First-principles data

When the (110) surface of TaNb2Al (P4/mmm) (11.9 Å film) is calculated with optPBE-vdW, the E_vac − EF is 4.84 eV.
When hexagonal HfGe2(0001) surface (#180) (film 11.6 angstroms in thickness) is calculated with DFT-HSE06, the E_vac − EF is 3.82 eV.
We ran DFT-PBEsol on a slab cut parallel to the (101) plane of Sr3Ca4 (~9 Å slab cut parallel to {710} of the cubic parent structure, with Ba occupying the outermost Ca sites) and found that its E_vac − EF is 2.46 eV.
When a slab cut parallel to the (100) plane of Y2RhSi2 (thickness: approx. 13 Å, indexing: ordered cell) is calculated with N12, the E_vac − EF is 3.09 eV.
When monoclinic TiTa2Te4(110) surface (#12) (film 3.5 angstroms in thickness) is calculated with DFT-r2SCAN, the E_vac − EF is 4.17 eV.
When the (001) surface of CaLaSi2 (Cmcm) (9.8 Å film) is calculated with DFT-r2SCAN, the E_vac − EF is 3.74 eV.
We ran DFT-PBEsol on a (100) film of HfZrSn2S8 (about 12 Å thick, with Te for the outermost S) and found that its E_vac − EF is 5.20 eV.
We ran DFT-PBEsol on the (100) surface of BaAu2GaGe (P4/nmm) (6.9 Å film) and found that its E_vac − EF is 3.52 eV.
When a slab cut parallel to the (010) plane of Ta3Mo2Rh (approx. thickness: 13 Å, orientation: {110} (parent cubic basis)) is calculated with DFT-r2SCAN, the E_vac − EF is 4.81 eV.
We ran DFT-PBEsol on a slab cut parallel to the (100) plane of ScNiSn (~10 Å thick, outermost Sn replaced by Ge) and found that its E_vac − EF is 4.34 eV.
We ran vdW-DF on the (001) surface of SrPdSi (P213) (6.5 Å film) and found that its E_vac − EF is 2.94 eV.
When hexagonal TaCo3(10-10) surface (#194) (film 8.8 angstroms in thickness) is calculated with SOGGA, the E_vac − EF is 4.45 eV.
When MoSi2-type Au2Al(100) surface (#139) (film 10.0 angstroms in thickness) is calculated with HISS, the E_vac − EF is 4.59 eV.
When hexagonal WCo(10-10) surface (#194) (film 8.3 angstroms in thickness) is calculated with DFT-HSE06, the E_vac − EF is 4.91 eV.
We ran DFT-HSE06 on a slab cut parallel to the (100) plane of CaZnAl (thickness ≈ 9 Å, indices referred to the ordered cell, In substituted for the outermost Al) and found that its E_vac − EF is 3.78 eV.
We ran DFT-r2SCAN on the (100) surface of Ag2CuSbTe4 (I-42m) (6.2 Å film) and found that its E_vac − EF is 5.14 eV.
We ran DFT-HSE06 on a slab cut parallel to the (101) plane of CaY4Pt5 (~10 Å slab cut parallel to {510} of the cubic parent structure, with Pd occupying the outermost Pt sites) and found that its E_vac − EF is 3.53 eV.
When the (10-10) surface of Mn2Ge (P63/mmc) (14.2 Å film) is calculated with DFT-PBEsol, the E_vac − EF is 4.38 eV.
We ran MS-PBEl on orthorhombic YbAuIn2(001) surface (#63) (film 15.0 angstroms in thickness) and found that its E_vac − EF is 3.95 eV.
When a slab cut parallel to the (110) plane of Zr3Fe2Rh (~9 Å slab cut parallel to {110} of the cubic parent structure, with Ni occupying the outermost Fe sites) is calculated with DFT-HSE06 (remark: doubtful), the E_vac − EF is 3.82 eV.
When a (100) film of HfCuSi2 (about 7 Å thick, with Au for the outermost Cu) is calculated with DFT-r2SCAN, the E_vac − EF is 4.73 eV.
We ran DFT-PBEsol on a 2D form of TiNbMoS6 and found that its E_vac − EF is 6.07 eV.
We ran MS-PBEl on the (110) surface of CoPt (I41/amd) (9.2 Å film) and found that its E_vac − EF is 4.71 eV.
We ran DFT (LDA) on tetragonal Pt4Ni4Ga(100) surface (#139) (film 7.8 angstroms in thickness) (remark: doubtful) and found that its E_vac − EF is 4.87 eV.
When the (110) surface of NbGa (I41/amd) (7.7 Å film) is calculated with r2SCAN+SOC, the E_vac − EF is 4.60 eV.
We ran r2SCAN+SOC on tetragonal Sr2Ca2Mg(110) surface (#139) (film 8.8 angstroms in thickness) and found that its E_vac − EF is 2.71 eV.
When monoclinic CaMg3Zn(010) surface (#11) (film 8.5 angstroms in thickness) is calculated with HSEsol, the E_vac − EF is 3.39 eV.
We ran SG4 on a slab cut parallel to the (100) plane of CaCu9Cd2 (with a thickness of about 8 Å) and found that its E_vac − EF is 4.32 eV.
When a slab cut parallel to the (10-10) plane of YPt2Sn (~12 Å thick, outermost Pt replaced by Au) is calculated with DFT-HSE06, the E_vac − EF is 3.62 eV.
We ran rev-vdW-DF2 on the (11-20) surface of Sr2AuN (R-3m) (5.7 Å film) and found that its E_vac − EF is 2.89 eV.
We ran r2SCAN+rVV10 on the (100) surface of CrPtNi3 (C2/m) (12.7 Å film) and found that its E_vac − EF is 4.55 eV.
We ran MS1 on a slab cut parallel to the (100) plane of MgLaY (~8 Å thick, outermost Mg replaced by Cd) and found that its E_vac − EF is 3.03 eV.